Compound; Case; Functional; Remark; Hill bulk modulus [GPa]; Hill shear modulus [GPa]
polar orthorhombic (Pca21) HfO2 with Sc on 3.12% of the cation sites and H on 1.56% of the anion sites; stress-free, one quasi-random Hf31ScO63H cell; r2SCAN meta-GGA; not checked against measurements; 220; 116
P42/nmc tetragonal ZrO2 containing 6.25% aluminum and 6.25% vanadium on the metal sites; stress-free, one quasi-random Zr28Al2V2O64 cell; r2SCAN+rVV10; "not checked against measurements; the tetragonal cell is distorted, and is tetragonal only on average"; 198; 65
polar orthorhombic (Pca21) Hf0.5Zr0.5O2 with Pb on 9.38% of the cation sites and compensating vacancies on 4.69% of the O sites; stress-free, one quasi-random Zr15Hf14Pb3O61 cell; HSE06 hybrid DFT; not checked against measurements; 157; 83
O-deficient, Zn-doped monoclinic Hf0.5Zr0.5O2 (P21/c), 3.12% of cation sites holding Zn and 1.56% of O sites empty for charge neutrality; stress-free, one quasi-random Zr16Hf15ZnO63 cell; r2SCAN+rVV10; not checked against measurements; 185; 93
polar o-phase HfO2 (Pca2_1) doped with Y on 6.25% of cation sites, with 1.56% of the O sites vacant for charge compensation and a further 1.56% vacant uncompensated; stress-free, one quasi-random Hf30Y2O62 cell; DFT-LDA; not checked against measurements; 226; 107
tetragonal ZrO2 (P42/nmc) doped with nitrogen on 3.12% of the anion sites, charge-balanced by oxygen vacancies on 1.56% of the O sites; stress-free, Zr32O61N2 cell; r2SCAN+rVV10; not checked against measurements; 193; 74
tetragonal ZrO2:Sn (P42/nmc, Sn at 37.5% of cations); stress-free, one quasi-random Zr20Sn12O64 cell; r2SCAN+rVV10; not checked against measurements; 159; 47
polar orthorhombic (Pca21) ZrO2 with In on 12.5% of the cation sites and Nb on 12.5% of the cation sites; stress-free, one quasi-random Zr24In4Nb4O64 cell; DFT-LDA; not checked against measurements; 204; 102
O-deficient, Lu-doped monoclinic HfO2 (P21/c), 12.5% of cation sites holding Lu and 3.12% of O sites empty for charge neutrality; stress-free, one quasi-random Hf28Lu4O62 cell; r2SCAN+rVV10; not checked against measurements; 200; 94
Al,Ti-codoped polar orthorhombic (Pca2_1) HfO2 with Al on 6.25% and Ti on 3.12% of the cation sites and compensating vacancies on 1.56% of the O sites; stress-free, one quasi-random Hf29Al2TiO63 cell; DFT (PBEsol); "not checked against measurements; uncertain, as one strain is very soft"; 201; 91
polar orthorhombic Hf0.25Zr0.75O2 (space group 29) with a cation-site Ce fraction of 3.12%; stress-free, one quasi-random Zr24Hf7CeO64 cell; DFT (PBEsol); not checked against measurements; 209; 104
Al,Si-codoped polar orthorhombic (Pca2_1) Hf0.5Zr0.5O2 with Al on 6.25% and Si on 3.12% of the cation sites and compensating vacancies on 1.56% of the O sites; stress-free, one quasi-random Zr15Hf14Al2SiO63 cell; DFT (PBEsol); "not checked against measurements; uncertain, as one strain is very soft"; 192; 68
Al-doped polar orthorhombic Hf0.5Zr0.5O2 (Pca2₁) with Al on 6.25% of cation sites and charge-compensating vacancies on 1.56% of O sites; stress-free, one quasi-random Hf15Zr15Al2O63 cell; r2SCAN+rVV10; not checked against measurements; 201; 92
polar orthorhombic HfO2 (Pca2₁) with N on 9.38% of anion sites, charge-compensated by vacancies on 4.69% of O sites; stress-free, Hf32O55N6 cell; r2SCAN+rVV10; not checked against measurements; 231; 103
polar orthorhombic ZrO2 (space group 29) with a cation-site Te fraction of 3.12%; stress-free, one quasi-random Zr31TeO64 cell; r2SCAN meta-GGA; not checked against measurements; 201; 104
tetragonal (P42/nmc) Hf0.5Zr0.5O2 with Ge on 3.12% of the cation sites; stress-free, one quasi-random Zr16Hf15GeO64 cell; r2SCAN+rVV10; not checked against measurements; 197; 66
Dy-doped polar orthorhombic Hf0.5Zr0.5O2 (Pca2₁) with Dy on 18.8% of cation sites and charge-compensating vacancies on 4.69% of O sites; stress-free, one quasi-random Hf13Zr13Dy6O61 cell; r2SCAN meta-GGA; "not checked against measurements; the polar phase is strongly distorted; a more distorted form of the stress-free polar phase is lower; uncertain, as one strain is very soft"; 193; 80
Sm-doped polar orthorhombic Hf0.5Zr0.5O2 (Pca2₁) with Sm on 18.8% of cation sites and charge-compensating vacancies on 4.69% of O sites; stress-free, one quasi-random Hf13Zr13Sm6O61 cell; HSE06 hybrid DFT; "not checked against measurements; the polar phase is strongly distorted; a more distorted form of the stress-free polar phase is lower"; 190; 82
Y,Ge-codoped polar orthorhombic (Pca2_1) ZrO2 with Y on 6.25% and Ge on 3.12% of the cation sites and compensating vacancies on 1.56% of the O sites; stress-free, one quasi-random Zr29Y2GeO63 cell; HSE06 hybrid DFT; not checked against measurements; 196; 91
ZrO2 (polar orthorhombic, No. 29) doped with Zn and Mo on 3.12% and 3.12% of the cation sites respectively; stress-free, one quasi-random Zr30ZnMoO64 cell; r2SCAN meta-GGA; not checked against measurements; 165; 95
monoclinic (P21/c) HfO2 with Sc on 12.5% of the cation sites and F on 6.25% of the anion sites; stress-free, one quasi-random Hf28Sc4O60F4 cell; r2SCAN+rVV10; not checked against measurements; 202; 99
polar orthorhombic (Pca21) ZrO2 with Ba on 9.38% of the cation sites and compensating vacancies on 4.69% of the O sites; stress-free, one quasi-random Zr29Ba3O61 cell; r2SCAN meta-GGA; "not checked against measurements; the polar phase is strongly distorted"; 163; 68
Cd-doped polar orthorhombic HfO2 (Pca2₁) with Cd on 9.38% of cation sites and charge-compensating vacancies on 4.69% of O sites; stress-free, one quasi-random Hf29Cd3O61 cell; HSE06 hybrid DFT; not checked against measurements; 203; 91
Pca2_1 Hf0.5Zr0.5O2:V with 12.5% V and 3.12% charge-compensating vacancies, both on the cation sublattice; stress-free, one quasi-random Zr14Hf13V4O64 cell; DFT-LDA; "not checked against measurements; uncertain, as one strain is very soft"; 160; 77